DFT results

[harmonic transition-state theory on optB88-vdW//rev-vdW-DF2] H2O* + Br* → HBr* + OH* on Mo(111) (remark: the same calculation in rev-vdW-DF2 missed its lab check on barriers; the saddle is mainly another motion than the bond's breaking): log10 of the forward rate coefficient in s⁻¹ per surface site at 200 °C, for unit coverages of the reactants = -2.4, log10 of the forward rate coefficient in s⁻¹ per surface site at 300 °C, for unit coverages of the reactants = 0.1, log10 of the forward rate coefficient in s⁻¹ per surface site at 400 °C, for unit coverages of the reactants = 1.9, lg(k_rev/s⁻¹) at 300 °C, site-normalised, unit coverages = 11.8
[harmonic transition-state theory on rev-vdW-DF2] the reaction CH3CH2I* → CH2CH2I* + H* on Ru(0001) precovered with 1.9 (EtCp) per nm², 1.59 nm² cell (remark: this method missed its lab check on clean surfaces' barriers; the saddle is mainly another motion than the bond's breaking; may be too fast, as any rise to the separated fragments isn't counted; a reactant or product has no intact minimum; further bonds break past the saddle): lg(k_fwd/s⁻¹) at 200 °C = 12.7, lg(k_fwd/s⁻¹) at 300 °C = 12.8, lg(k_fwd/s⁻¹) at 400 °C = 12.8